crystal	system	method	remark	result
Al-terminated Ni2Al3(10-11) with an adlayer of Cl atoms	surface cell area 1.21 nm²	r2SCAN+rVV10//rev-vdW-DF2	not checked against measurements; the surface itself rearranges	mean formation energy per adsorbate (11.6 per nm², against Cl2(g)) -2.29 eV
an adlayer of NH on Al-terminated D023-ZrAl3(110)	1.47 nm² cell	r2SCAN+rVV10//rev-vdW-DF2	not checked against measurements	mean formation energy per adsorbate (0.7 per nm², against NH3(g) and H2(g)) -1.08 eV; mean formation energy per adsorbate (2.0 per nm², against NH3(g) and H2(g)) -1.09 eV; mean formation energy per adsorbate (4.1 per nm², against NH3(g) and H2(g)) -1.06 eV; mean formation energy per adsorbate (6.1 per nm², against NH3(g) and H2(g)) -1.02 eV; mean formation energy per adsorbate (8.2 per nm², against NH3(g) and H2(g)) -0.99 eV; mean formation energy per adsorbate (10.2 per nm², against NH3(g) and H2(g)) -0.94 eV
adlayer of acac on Al/Cu-terminated θ-CuAl2(101)	1.41 nm² cell, acac: acetylacetonate	optB88-vdW//rev-vdW-DF2	not checked against measurements; the surface itself rearranges	mean formation energy per adsorbate (4.3 per nm², against CH4(g), H2O(g) and H2(g)) 3.76 eV
NH/η2-CuAl(001) (Al/Cu-terminated, b < c < a setting)	surface cell area 1.23 nm²	rev-vdW-DF2	not checked against measurements; the surface itself rearranges; at best metastable in rev-vdW-DF2	mean formation energy per adsorbate (8.9 per nm², against NH3(g) and H2(g)) -0.69 eV
atomic B adlayer on Ir(100)	surface cell area 1.19 nm²	optB88-vdW//rev-vdW-DF2	-	mean formation energy per adsorbate (0.8 per nm², against BH3(g) and H2(g)) -2.25 eV; mean formation energy per adsorbate (2.5 per nm², against BH3(g) and H2(g)) -2.24 eV; mean formation energy per adsorbate (5.0 per nm², against BH3(g) and H2(g)) -2.23 eV; mean formation energy per adsorbate (7.6 per nm², against BH3(g) and H2(g)) -2.11 eV
atomic O adlayer on Rh(100)	surface cell area 1.16 nm²	rev-vdW-DF2	the surface itself rearranges; may be far too high, as forms that rebuild the surface were set aside	mean formation energy per adsorbate (13.8 per nm², against O2(g)) -1.53 eV; mean formation energy per adsorbate (16.3 per nm², against O2(g)) -1.37 eV; mean formation energy per adsorbate (17.2 per nm², against O2(g)) -1.25 eV